Relaxed structures from a DFT study of perovskite SrHfO3 with 1 Cd for Sr in 8 formula units; stress-free

They can include metastable forms, forms that only their symmetry keeps from distorting, and reference structures, such as a clean host or a free molecule. Many lattices were held, and may come from another functional. Learned potentials proposed many of the starting structures, and made any amorphous part.

A crystal, started in the perovskite structure (CdHf8Sr7O24), relaxed in PBEsol with the lattice free:
{"group": "P-4m2", "cell": {"a": 8.102, "c": 8.148}, "sites": [["Cd", "1a", 0, 0, 0], ["Hf", "8l", 0.2484, 0.2497, 0.7525], ["O", "4h", 0.2821, 0.2821, 0], ["O", "4i", 0.2204, 0.2204, 0.5], ["O", "4j", 0, 0.1947, 0.2031], ["O", "4j", 0, 0.3051, 0.7685], ["O", "4k", 0.1968, 0.5, 0.2737], ["O", "4k", 0.2939, 0.5, 0.7208], ["Sr", "1b", 0.5, 0.5, 0], ["Sr", "1c", 0.5, 0.5, 0.5], ["Sr", "1d", 0, 0, 0.5], ["Sr", "2g", 0, 0.5, 0.0134], ["Sr", "2g", 0, 0.5, 0.5181]]}

A crystal, started in the perovskite structure (CdHf8Sr7O24), relaxed in r2SCAN+rVV10 with the lattice free:
{"group": "P-4m2", "cell": {"a": 8.108, "c": 8.154}, "sites": [["Cd", "1a", 0, 0, 0], ["Hf", "8l", 0.2485, 0.2495, 0.7524], ["O", "4h", 0.281, 0.281, 0], ["O", "4i", 0.2213, 0.2213, 0.5], ["O", "4j", 0, 0.1957, 0.2043], ["O", "4j", 0, 0.303, 0.7686], ["O", "4k", 0.1983, 0.5, 0.2732], ["O", "4k", 0.2926, 0.5, 0.7218], ["Sr", "1b", 0.5, 0.5, 0], ["Sr", "1c", 0.5, 0.5, 0.5], ["Sr", "1d", 0, 0, 0.5], ["Sr", "2g", 0, 0.5, 0.0129], ["Sr", "2g", 0, 0.5, 0.5178]]}

A crystal, started in the perovskite structure (CdHf8Sr7O24), relaxed in LDA with the lattice free:
{"group": "P-4m2", "cell": {"a": 8.029, "c": 8.088}, "sites": [["Cd", "1a", 0, 0, 0], ["Hf", "8l", 0.2485, 0.2495, 0.7525], ["O", "4h", 0.2826, 0.2826, 0], ["O", "4i", 0.2199, 0.2199, 0.5], ["O", "4j", 0, 0.1929, 0.2019], ["O", "4j", 0, 0.3071, 0.7687], ["O", "4k", 0.1947, 0.5, 0.2742], ["O", "4k", 0.2955, 0.5, 0.7207], ["Sr", "1b", 0.5, 0.5, 0], ["Sr", "1c", 0.5, 0.5, 0.5], ["Sr", "1d", 0, 0, 0.5], ["Sr", "2g", 0, 0.5, 0.0138], ["Sr", "2g", 0, 0.5, 0.5187]]}
